Simulation summary

HSE12 predicts that a (1 0 1) slab of tetragonal Nb$_4$AlB (P4/mcc) (3.9 Å film) (remark: doubtful: it includes the strain energy of another functional's geometry) has a surface energy of 2.64 J/m².

PBEsol gives a (1 0 0) slab of orthorhombic PtAu (Cmmm) (9.7 Å film) a surface energy of 2.07 J/m².

r2SCAN predicts that the (001) surface of CaLa4N4 (I4/m) (5.3 Å film) has a surface energy of 0.39 J/m².

PET-OMat-S (machine-learned potential) gives a (1 0 0) slab of tetragonal SrZnIn$_2$Sn (I4mm) (7.1 Å film) a surface energy of 0.45 J/m².

PET-OMat-S (machine-learned potential) predicts that the (110) surface of ScFeIrRh (F-43m) (8.7 Å film) has a surface energy of 1.58 J/m².

PET-MAD-S 1.6 (machine-learned potential) gives a (1 1 0) slab of tetragonal Nb$_5$Pd$_4$Au (P4/mmm) (7.9 Å film) a surface energy of 2.42 J/m².

SCAN gives the (010) surface of PbSn2Te3 (Immm) (9.5 Å film) (remark: doubtful: it includes the strain energy of another functional's geometry) a surface energy of 0.25 J/m².

MEAM (force field) gives a (1 1 1) slab of γ-nickel (6.0 Å film) a surface energy of 1.63 J/m². Measurements on Ni (Fm-3m) find a mean surface energy of 1.82 J/m².

vdW-DF2 gives the (100) surface of CaNi2O5 (Pmmn) (7.2 Å film) (remark: doubtful: it includes the strain energy of another functional's geometry) a surface energy of 0.56 J/m².

PBEsol+D3(BJ)+SOC predicts that a (1 0 0) slab of tetragonal NaBaAgSnSe$_4$ (I-4) (11.1 Å film) has a surface energy of 0.51 J/m².

r2SCAN gives a (1 0 0) slab of tetragonal EuGa$_2$Al$_2$ (I4/mmm) (8.4 Å film) a surface energy of 0.98 J/m².

PBEsol predicts that the (010) surface of Ca2Cu2Sn (C2/c) (8.4 Å film) has a surface energy of 0.89 J/m².

r2SCAN+rVV10 predicts that the (100) surface of V5Cr (Cmmm) (10.4 Å film) has a surface energy of 3.09 J/m².

MS-PBEl predicts that a (11-20) slab of rhombohedral CuPbF$_6$ (R-3) (10.8 Å film) (remark: doubtful: it includes the strain energy of another functional's geometry) has a surface energy of 0.36 J/m².

r2SCAN gives a (0 0 1) slab of monoclinic RbBeI$_3$ (C2/m) (6.0 Å film) a surface energy of 0.05 J/m².

optB88-vdW predicts that the (100) surface of Ba2CaReO6 (I4/m) (8.8 Å film) (remark: doubtful: it includes the strain energy of another functional's geometry) has a surface energy of 1.26 J/m².

PET-OMat-S (machine-learned potential) predicts that a (0 1 0) slab of orthorhombic LaCrS$_3$ (Pnma) (5.7 Å film) has a surface energy of 0.82 J/m².

PBEsol gives the (001) surface of LaSbO4 (C2/c) (10.2 Å film) a surface energy of 1.07 J/m².

PBEsol gives a (11-20) slab of hexagonal ordered Hf$_{0.5}$Zr$_{0.5}$N (P-6m2) (4.7 Å film) a surface energy of 2.81 J/m².

r2SCAN predicts that a (1 0 0) slab of tetragonal ErMn$_2$Si$_2$ (I4/mmm) (3.8 Å film) (remark: doubtful: it includes the strain energy of another functional's geometry) has a surface energy of 1.72 J/m².

OFR2 gives a (10-11) slab of rhombohedral MgAg$_3$Ga$_3$ (R-3) (12.2 Å film) (remark: doubtful: it includes the strain energy of another functional's geometry) a surface energy of 0.84 J/m².

PBEsol gives a (1 0 0) slab of tetragonal CaZn$_3$Ga (I4mm) (8.3 Å film) a surface energy of 1.04 J/m².

HSE06 gives the (110) surface of RuPt3 (P4/mmm) (9.7 Å film) (remark: doubtful: it includes the strain energy of another functional's geometry) a surface energy of 2.38 J/m².

HSE06 predicts that a (1 1 0) slab of tetragonal CoPtCu (P4mm) (5.7 Å film) (remark: doubtful: it includes the strain energy of another functional's geometry) has a surface energy of 1.63 J/m².